Computed values

At the DFT-r2SCAN level, the (001) surface plane of Ag2MgGeS4 in I-4 shows an E_surf of 0.56 J/m^2.
According to DFT-r2SCAN, the (001) surface of Ca7ZrTi8N16 in P4mm has an E_surf of 1.10 J/m^2.
According to DFT-r2SCAN, the (001) surface plane of CuScS2 in Pnma has an E_surf of 0.58 J/m^2.
According to DFT-r2SCAN, the (001) surface of OsPtP4 in P21 (remark: may be polar) has an E_surf of 1.37 J/m^2.
At the DFT-r2SCAN level, the (100) surface plane of GdTaON2 in Pna21 shows an E_surf of 1.53 J/m^2.
At the r2SCAN+rVV10 level, the (210) surface plane of ordered CuAlTe1.5Se0.5 in C2 shows an E_surf of 0.58 J/m^2.
According to r2SCAN+rVV10, the (11-23) surface plane of InGaAl3BiSb4 in R3m has an E_surf of 0.70 J/m^2.
At the r2SCAN+rVV10 level, the (310) surface of Cd2GaSbS2 in Cmc21 shows an E_surf of 0.51 J/m^2.
According to DFT-r2SCAN, the (0001) surface plane of InNb3S6 in P6322 has an E_surf of 0.09 J/m^2.
At the DFT-r2SCAN level, the (20-21) surface plane of Ta5Nb2 in P6/mmm shows an E_surf of 2.44 J/m^2.
At the r2SCAN+rVV10 level, the (112) surface plane of LiZnPSe4 in I-4 shows an E_surf of 0.47 J/m^2.
At the DFT-r2SCAN level, the (0001) surface plane of YMnCo4 in P63mc shows an E_surf of 1.94 J/m^2.
According to DFT-r2SCAN, the (110) surface plane of Ca4YO5 in I4/m has an E_surf of 0.86 J/m^2.
According to r2SCAN+rVV10, the (101) surface plane of ordered In0.25Ga0.75Se in Pnma has an E_surf of 0.42 J/m^2.
According to DFT-r2SCAN, the (010) surface plane of wurtz-stannite Cu2CdSiS4 has an E_surf of 0.24 J/m^2.
At the DFT-r2SCAN level, the (11-21) surface plane of W5ReC6 in P-62m shows an E_surf of 3.90 J/m^2.
At the DFT-r2SCAN level, the (111) surface plane of BiNi2O4 in Fd-3m shows an E_surf of 0.78 J/m^2.
At the DFT-r2SCAN level, the (0001) surface plane of Mg6B2N in P-3m1 shows an E_surf of 0.66 J/m^2.
At the DFT-r2SCAN level, the (001) surface plane of Ge2Se in Cmmm shows an E_surf of 0.58 J/m^2.
According to DFT-r2SCAN, the (11-2) surface plane of CuAl2Si2As5 in C2 (remark: may be polar) has an E_surf of 0.81 J/m^2.
According to DFT-r2SCAN, the (103) surface of TiTa2O4N2 in P-1 has an E_surf of 1.38 J/m^2.
According to DFT-r2SCAN, the (100) surface plane of Sn2Ge3SiO12 in Cmm2 has an E_surf of 1.12 J/m^2.
According to DFT-r2SCAN, the (112) surface plane of Sc3Pd2Au4 in I4/mmm has an E_surf of 1.29 J/m^2.
At the DFT-r2SCAN level, the (101) surface plane of Rb3TbF6 in I4/mmm shows an E_surf of 0.03 J/m^2.
At the DFT-PBEsol level, the (001) surface of TiTa2Re2 in I4/mmm shows an E_surf of 3.15 J/m^2.
At the r2SCAN+rVV10 level, the (10-13) surface of Cu2Mg2CdTe4 in P-3m1 shows an E_surf of 0.43 J/m^2.
According to r2SCAN+rVV10, the (100) surface plane of ordered Cs2Hg0.5Cd0.5Sn in P-1 has an E_surf of 0.20 J/m^2.
At the DFT-r2SCAN level, the (100) surface plane of Fe9Al3S16 in P-4m2 shows an E_surf of 0.60 J/m^2.
At the DFT-r2SCAN level, the (11-21) surface plane of Zr3RhIr2In3 in P-62m shows an E_surf of 1.53 J/m^2.
According to DFT-r2SCAN, the (10-11) surface of Rh3Sn2Ge in P-6 has an E_surf of 1.42 J/m^2.
According to DFT-r2SCAN, the (111) surface plane of Li3Ni7TiO11 in P1 has an E_surf of 1.41 J/m^2.
According to DFT-r2SCAN, the (001) surface plane of Cu2CdSiTeSe3 in Cm has an E_surf of 0.29 J/m^2.